Computed values

formula  symmetry  theory  bulk modulus −V(∂P/∂V) [GPa]
CaAl2TeO6  C2/c  DFT (r2SCAN)  55.0